Compound  Symmetry  Case  Functional  Remark  Vacuum work function [eV]
C1 Sb2 Ti4  -  (001) film, ≈14-Å-thick layer with the outermost Ti substituted by Hf, indices in the ordered crystal's lattice basis  HSE06  -  3.5
FeCo2Pt  I-4m2  (100) surface, 7.2 Å film  HSE06  -  4.3
Mo11 V1  -  (001) film, ~13 Å thick ({110} of the parent cubic lattice)  HSE06  -  4.6
N1 V3 Zn2 (001) surface  P4_132  6.5 Å thick  PBEsol  -  4.1
Ni2 Pd2 Zn3 (110) surface  R-3m  10.5 Å thick  mBEEF  -  4.2
Au8 Cu1 (001) surface  I4/mmm  7.9 Å thick  BEEF-vdW  -  5.1
Co1 Ge2 Ru1 Y1 (100) surface  I-4m2  10.1 Å thick  r2SCAN  -  4.4
ordered In0.6Al0.4P (100) surface  C2/m  16.2 Å thick  r2SCAN  -  4.8
NbRuRhAl  P4mm  (110) surface, 6.3 Å film  vdW-DF3-opt2  -  4.7
Al1 Zn1 (110) surface  P4/mmm  7.9 Å thick  HSE06  -  4.5
Pd1 V1 (110) surface  Pnma  7.9 Å thick  HISS  -  4.1
Ga3 Ni1 Sr1 (100) surface  I4mm  4.3 Å thick  HSE12s  -  3.4
Ge1 Ti2 (100) surface  P4/nmm  11.0 Å thick  PBEsol  -  3.9
Ga3 Ge1 La3 (010) surface  Imm2  6.6 Å thick  HSE06  -  3.4
Ni1 Pd1 Sn1 Zr1 (110) surface  F-43m  6.8 Å thick  r2SCAN  -  4.1
S4 Se2 Sn2 Ta1  C2/m  sheet, 2-layer  mBEEF  -  5.7
IrNi2  I4/mmm  (001) surface, 10.3 Å film  PBEsol  -  5.0
Y4RuCu3  P4/mmm  (110) surface, 4.8 Å film  LDA  -  2.7
Sc5Se4S  I4/m  (110) surface, 12.0 Å film  PBEsol  -  3.1
Ge4 Ta3 Zr2 (010) surface  P2_1/c  6.9 Å thick  HSEsol  -  3.7
ScZrIn  -  (100) film, about 8 Å thick, with Tl for the outermost In  PBEsol  -  3.2
As1 Sc1 Y1 (100) surface  P4/nmm  10.2 Å thick  r2SCAN  -  3.4
Al1 Co2 Ir1 (110) surface  P4/mmm  7.4 Å thick  HSE06  -  4.4
Al1 In2 Zr1 (100) surface  I4/mmm  10.3 Å thick  HSE06  -  4.2
Al1 N1 Si1 Ti1 (11-20) surface  P6_3mc  4.2 Å thick  PBEsol  doubtful: a label or description may not fit the structure that was computed  4.0
Fe2 Ni2 Pd1 Pt1 (101) surface  P4/mmm  10.2 Å thick  PBEsol  -  4.7
Ti4FeRh  P4/mmm  (110) surface, 8.5 Å film  r2SCAN+rVV10  -  4.3
Au2 Ba8 P1 (001) surface  C2/m  14.8 Å thick  r2SCAN+D3(BJ)-ATM  -  2.5
Hf2MoRu  P4/mmm  (110) surface, 6.8 Å film  HSEsol  -  4.4
Ga1 Ti1 Zn1 (11-20) surface  P-6m2  16.7 Å thick  HSEsol  -  4.8
Ca3 Co4 Ga2 (010) surface  C2/m  8.2 Å thick  HSE06  doubtful  3.2
In1 S2 Se2 Ta2 (100) surface  Imm2  5.1 Å thick  r2SCAN  doubtful  4.5